{"compound": "Sn₁₂YLa₃", "space_group": "P4/mmm", "method": "r²SCAN", "Im ε_inter at ħω = 3 eV": 12, "Im ε_inter at ħω = 5 eV": 6.7}
{"compound": "Sr(OH)F", "space_group": "Pmn21", "method": "r²SCAN", "absolute value of eQV_zz/h at the oxygen nucleus [MHz]": 7.62, "maximum oxygen nuclear quadrupole resonance (NQR) frequency [MHz]": 2.28, "electric field gradient V_zz at H [×10²¹ V/m²]": 4.09, "H quadrupolar asymmetry parameter η_Q": 0.02, "absolute value of eQV_zz/h at the hydrogen nucleus [MHz]": 0.283, "maximum hydrogen nuclear quadrupole resonance (NQR) frequency [MHz]": 0.214}
{"compound": "C12H26Br2N2O2", "space_group": "P-1", "method": "r2SCAN+rVV10", "C44 [GPa]": 9.0, "C55 [GPa]": 6.1, "C66 [GPa]": 10.8, "C14 [GPa]": -1.2, "C15 [GPa]": 0.1, "C16 [GPa]": -6.0}
{"compound": "C₁₅H₁₂Cl₄N₄S₄", "space_group": "C2/c", "method": "r2SCAN+rVV10", "sulfur 3p occupation number per atom": 3.3, "barycentre of the filled part of the S 3p band referenced to the valence band edge E_v [eV]": -4.53, "chlorine 3p occupation number per atom": 5.4, "barycentre of the filled part of the Cl 3p band referenced to the valence band edge E_v [eV]": -1.71}
{"compound": "C₁₆H₁₀CrO₆S", "space_group": "P2₁/m", "method": "r2SCAN+rVV10", "absolute value of eQV_zz/h at the sulfur nucleus [MHz]": 29.5, "maximum sulfur nuclear quadrupole resonance (NQR) frequency [MHz]": 16.2}
{"compound": "Ba4RhSbO8", "space_group": "Cmmm", "method": "r²SCAN", "pressure derivative of the band gap [meV/GPa]": 26.6, "computed hydrostatic deformation potential of the gap (dE_g/dlnV) [eV]": -2.99, "computed change in the smallest direct energy gap per unit volumetric strain [eV]": -1.95, "bulk modulus [GPa]": 112}
{"compound": "C₈H₂₄As₆BiN₂RbS₁₂", "space_group": "R-3", "method": "r2SCAN+rVV10", "B/G": 1.47, "v_l [km s⁻¹]": 3.34, "transverse speed of sound [km s⁻¹]": 2.00, "mean sound velocity v_m [km s⁻¹]": 2.21, "Debye temperature [K]": 272, "amorphous limit of the lattice thermal conductivity [W/(m K)]": 0.70}
{"compound": "Ti₂NaCs₃Cl₉", "space_group": "C2/m", "method": "r2SCAN+U+rVV10", "electric field gradient V_zz at Na [×10²¹ V/m²]": -0.09, "Na quadrupolar asymmetry parameter η_Q": 0.08, "absolute value of eQV_zz/h at the sodium nucleus [MHz]": 0.236, "maximum sodium nuclear quadrupole resonance (NQR) frequency [MHz]": 0.118, "electric field gradient V_zz at Ti [×10²¹ V/m²]": 5.04, "Ti quadrupolar asymmetry parameter η_Q": 0.90}
{"compound": "ordered Ti₂Ga₀.₅Al₀.₅O", "space_group": "P-6m2", "method": "r²SCAN", "incompressibility [GPa]": 169}
{"compound": "RuSrBaO₄", "space_group": "I4mm", "method": "r²SCAN", "unscreened Drude plasma frequency ħω_p [eV]": 2.41, "minimum unscreened plasma energy over polarizations [eV]": 0.51, "energy of the lowest-lying plasmon [eV]": 1.25, "width of the transparency window above the plasmon [eV]": 0.80, "fraction of incident sunlight absorbed by an opaque specimen [%]": 74, "visible light transmission (VLT) through a 10 nm film [%]": 77}
{"compound": "scandium monogermanide (ScGe)", "space_group": "I4₁/amd", "method": "r²SCAN", "C11 [GPa]": 153, "C12 [GPa]": 96.5, "C13 [GPa]": 36.5, "C33 [GPa]": 217, "C44 [GPa]": 41.1, "C66 [GPa]": 103}
{"compound": "NpLaCs₂S₄", "space_group": "P-3m1", "method": "r2SCAN+rVV10 shifted to the HSE06 gap", "zero-frequency electronic refractive index": 2.25, "electronic part of the relative permittivity (ε_el)": 5.05, "refractive index n (λ = 589 nm)": 2.47, "birefringence Δn at long wavelengths": 0.260, "589 nm birefringence": 0.574, "photon energy at which the direct absorption coefficient reaches 1 μm⁻¹ [eV]": 1.56}
{"compound": "ZnAmSbO", "space_group": "P4/nmm", "method": "r²SCAN", "antimony 5s occupation number per atom": 1.7, "normalized first moment of the occupied Sb 5s projected density of states about E_F [eV]": -9.40, "antimony 5p occupation number per atom": 4.1, "normalized first moment of the occupied Sb 5p projected density of states about E_F [eV]": -2.70, "oxygen 2p occupation number per atom": 4.7, "normalized first moment of the occupied O 2p projected density of states about E_F [eV]": -4.38}
{"compound": "Sn₆Mn₆Zr", "space_group": "P6/mmm", "method": "r²SCAN", "electric field gradient V_zz at Zr [×10²¹ V/m²]": 1.01, "Zr quadrupolar asymmetry parameter η_Q": 0.00, "absolute value of eQV_zz/h at the zirconium nucleus [MHz]": 4.28, "maximum zirconium nuclear quadrupole resonance (NQR) frequency [MHz]": 1.28, "electric field gradient V_zz at Mn [×10²¹ V/m²]": -3.35, "Mn quadrupolar asymmetry parameter η_Q": 0.32}
{"compound": "Cr₄ZnCuS₈", "space_group": "F-43m", "method": "r²SCAN", "shear modulus μ [GPa]": 36.4, "tensile modulus [GPa]": 96.8, "Poisson ratio": 0.33, "density ρ [g/cc]": 4.03, "bulk modulus [GPa]": 95.6, "universal anisotropy factor A_U": 0.02}
{"compound": "Pt₂ZrHf₂", "space_group": "P4/mbm", "method": "r²SCAN", "real part ε_1 of the complex permittivity for 633 nm light": -5.5, "ε_2 at 633 nm": 23}